DFT results

| compound | case | functional | remark | G(reactant complex) − G(separated reactants) at 25 °C [kJ/mol] | Gibbs energy of activation for TS1 measured from the separated reactants (Si-O formation and H transfer, 25 °C) [kJ/mol] | Gibbs energy change from the separated reactants to the first intermediate (adduct) at 25 °C [kJ/mol] | G$_{rel}$(TS2) at 25 °C (Si–O bond making, isolated reactants = 0) [kJ/mol] | Gibbs free energy of the second intermediate (adduct) relative to the separated reactants at 25 °C [kJ/mol] | G(TS3, 2 H transfers) − ΣG(isolated reactants) at 25 °C [kJ/mol] |
|---|---|---|---|---|---|---|---|---|---|
| Si–N bond cleavage by aqueous OH⁻ in the silicon nitride cluster model SiF3-NHSi(OH)3 | associative pathway, 3 additional explicit waters, etchant concentration 1 mol/L | ωB97M-V/SMD//B3LYP-D4 | this method missed its lab check | -21.9 | -6.7 | -81.5 | -28.7 | -30.4 | -15.8 |